First-principles data

Formula, Symmetry, System, Method, Result
Nb-Ru-Cu compound NbRuCu4, F-43m, -, DFT-PBEsol, formation energy 0.0 eV/atom
strontium iridium oxide SrIr2O6, P-31m, +1.8% shear strain between [11-20] and [1-100], DFT-HSE06, magnetic moment 0.0 μB/atom